Calculated properties

Calculations on the Ti_Hf–C_O pair in monoclinic hafnium dioxide (most stable geometry for each charge state) with hybrid DFT (HSE06) (remark: not checked against measurements) yield a lowest principal value of the elastic dipole (positive if it expands the crystal) (charge +4, Fermi level at the valence band top) of -2.6 eV, a middle principal value of the elastic dipole (positive if it expands the crystal) (charge +4, Fermi level at the valence band top) of 5.3 eV and a highest principal value of the elastic dipole (positive if it expands the crystal) (charge +4, Fermi level at the valence band top) of 12.2 eV. With DD-r2SCAN, we obtain for a Si_i center in zinc-blende silicon carbide (most stable geometry for each charge state) (remark: the spin is unsure; not checked against measurements) a lowest principal value of the elastic dipole (positive if it expands the crystal) (charge +2, Fermi level at the valence band top) of 11.3 eV, a middle principal value of the elastic dipole (positive if it expands the crystal) (charge +2, Fermi level at the valence band top) of 11.3 eV and a highest principal value of the elastic dipole (positive if it expands the crystal) (charge +2, Fermi level at the valence band top) of 13.7 eV. Calculations on a Mn_Al center in w-aluminum nitride (most stable geometry for each charge state) with DFT (r2SCAN) (remark: not checked against measurements) yield a lowest principal value of the elastic dipole (positive if it expands the crystal) (charge +1, Fermi level at the valence band top) of -3.6 eV, a middle principal value of the elastic dipole (positive if it expands the crystal) (charge +1, Fermi level at the valence band top) of 2.3 eV and a highest principal value of the elastic dipole (positive if it expands the crystal) (charge +1, Fermi level at the valence band top) of 4.1 eV. With DFT (r2SCAN), we obtain for the N_Si–Al_Si pair in diamond cubic silicon (most stable geometry for each charge state) a lowest principal value of the elastic dipole (positive if it expands the crystal) (charge -1, Fermi level at the valence band top) of -14.0 eV, a middle principal value of the elastic dipole (positive if it expands the crystal) (charge -1, Fermi level at the valence band top) of -13.3 eV and a highest principal value of the elastic dipole (positive if it expands the crystal) (charge -1, Fermi level at the valence band top) of 1.5 eV. With DFT (r2SCAN), we obtain for Au on Al's site in alpha-Al2O3 [R-3c] (in its lowest form at each charge) (remark: the supercell may bias an open shell's anisotropy; not checked against measurements) a lowest principal value of the elastic dipole (positive if it expands the crystal) (charge 0) of 16.2 eV, a middle principal value of the elastic dipole (positive if it expands the crystal) (charge 0) of 19.0 eV and a highest principal value of the elastic dipole (positive if it expands the crystal) (charge 0) of 19.0 eV. With hybrid DFT (HSE06), we obtain for a Cu_Si center in zinc-blende SiGe (ordered alloy, lowest-energy configuration for each charge state) (remark: the spin is unsure; not checked against measurements) a lowest principal value of the elastic dipole (positive if it expands the crystal) (charge 0) of -2.8 eV, a middle principal value of the elastic dipole (positive if it expands the crystal) (charge 0) of 0.2 eV and a highest principal value of the elastic dipole (positive if it expands the crystal) (charge 0) of 2.4 eV. Calculations on a S_O center in α-quartz silicon dioxide (most stable geometry for each charge state) with hybrid DFT (HSE06) (remark: the supercell may bias an open shell's anisotropy; not checked against measurements) yield a lowest principal value of the elastic dipole (positive if it expands the crystal) (charge +1, Fermi level at the valence band top) of -0.7 eV, a middle principal value of the elastic dipole (positive if it expands the crystal) (charge +1, Fermi level at the valence band top) of 1.0 eV and a highest principal value of the elastic dipole (positive if it expands the crystal) (charge +1, Fermi level at the valence band top) of 6.4 eV. Calculations on an Au_i center in wurtzite gallium(III) nitride (most stable geometry for each charge state) with DFT (r2SCAN) (remark: not checked against measurements) yield a lowest principal value of the elastic dipole (positive if it expands the crystal) (charge +2, Fermi level at the valence band top) of 26.9 eV, a middle principal value of the elastic dipole (positive if it expands the crystal) (charge +2, Fermi level at the valence band top) of 29.4 eV and a highest principal value of the elastic dipole (positive if it expands the crystal) (charge +2, Fermi level at the valence band top) of 37.5 eV. Calculations on the H_i–Si_N pair in β-silicon nitride (most stable geometry for each charge state) with DD-r2SCAN (remark: the pair may not be bound; not checked against measurements) yield a lowest principal value of the elastic dipole (positive if it expands the crystal) (charge +2, Fermi level at the valence band top) of 7.5 eV, a middle principal value of the elastic dipole (positive if it expands the crystal) (charge +2, Fermi level at the valence band top) of 40.1 eV and a highest principal value of the elastic dipole (positive if it expands the crystal) (charge +2, Fermi level at the valence band top) of 40.1 eV. Calculations on the H_i–Ga_In pair in bixbyite indium sesquioxide (most stable geometry for each charge state) with DD-r2SCAN (remark: not checked against measurements) yield a lowest principal value of the elastic dipole (positive if it expands the crystal) (charge +1, Fermi level at the valence band top) of -7.0 eV, a middle principal value of the elastic dipole (positive if it expands the crystal) (charge +1, Fermi level at the valence band top) of -5.1 eV and a highest principal value of the elastic dipole (positive if it expands the crystal) (charge +1, Fermi level at the valence band top) of -2.7 eV. Calculations on a Sb_C center in diamond (carbon) (most stable geometry for each charge state) with DD-r2SCAN yield a lowest principal value of the elastic dipole (positive if it expands the crystal) (charge 0) of 39.5 eV, a middle principal value of the elastic dipole (positive if it expands the crystal) (charge 0) of 58.1 eV and a highest principal value of the elastic dipole (positive if it expands the crystal) (charge 0) of 58.1 eV. With hybrid DFT (HSE06), we obtain for the Va_Zn–Va_Zn pair in IGZO [P2/m] (ordered cation arrangement, most stable geometry at each charge q) (remark: the supercell may bias an open shell's anisotropy; not checked against measurements) a lowest principal value of the elastic dipole (positive if it expands the crystal) (charge -1, Fermi level at the valence band top) of -5.8 eV, a middle principal value of the elastic dipole (positive if it expands the crystal) (charge -1, Fermi level at the valence band top) of 6.6 eV and a highest principal value of the elastic dipole (positive if it expands the crystal) (charge -1, Fermi level at the valence band top) of 6.8 eV. Calculations on Ta on Zr's site in monoclinic ZrO2 [P21/c] (in its lowest form at each charge) with DD-r2SCAN (remark: the supercell may bias an open shell's anisotropy; not checked against measurements) yield a lowest principal value of the elastic dipole (positive if it expands the crystal) (charge 0) of -6.1 eV, a middle principal value of the elastic dipole (positive if it expands the crystal) (charge 0) of -3.0 eV and a highest principal value of the elastic dipole (positive if it expands the crystal) (charge 0) of -0.6 eV. With DFT (r2SCAN), we obtain for the Va_O–C_O pair in β-gallia [C2/m] (most stable geometry for each charge state) (remark: not checked against measurements) a lowest principal value of the elastic dipole (positive if it expands the crystal) (charge +2, Fermi level at the valence band top) of -1.0 eV, a middle principal value of the elastic dipole (positive if it expands the crystal) (charge +2, Fermi level at the valence band top) of 9.1 eV and a highest principal value of the elastic dipole (positive if it expands the crystal) (charge +2, Fermi level at the valence band top) of 14.1 eV. With DFT-PBEsol, we obtain for Ge on Si's site next to a vacancy of Si in NiSi2 [Fm-3m] (in the lowest form on its migration path) (remark: not checked against measurements) a lowest principal value of the elastic dipole (positive if it expands the crystal) of -8.6 eV, a middle principal value of the elastic dipole (positive if it expands the crystal) of -8.2 eV and a highest principal value of the elastic dipole (positive if it expands the crystal) of -6.6 eV. With DD-r2SCAN, we obtain for a Zn_Si center in disilicon dinitride oxide [Cmc2_1] (most stable geometry for each charge state) (remark: not checked against measurements) a lowest principal value of the elastic dipole (positive if it expands the crystal) (charge -2, Fermi level at the valence band top) of 9.2 eV, a middle principal value of the elastic dipole (positive if it expands the crystal) (charge -2, Fermi level at the valence band top) of 14.1 eV and a highest principal value of the elastic dipole (positive if it expands the crystal) (charge -2, Fermi level at the valence band top) of 18.6 eV.